an O vacancy occupied by a single H atom in a-InGaZnO₄ (mean over 3 sites with 1 In + 2 Ga + 1 Zn around the site) was studied in hybrid DFT (HSE06) (remark: a learned potential made the glass; not checked against measurements; the RPA puts such levels lower in energy; some of its traps are shallow in r2SCAN, and may ionise in a larger cell; leaves out sites that trap nothing; at some sites another trap is over 1 eV lower), where its E_CBM - E(-/+) equals -0.85 eV and its position of the +1/-1 charge-state transition below the conduction band bottom, once each charge state has taken any downhill hop equals -0.89 eV.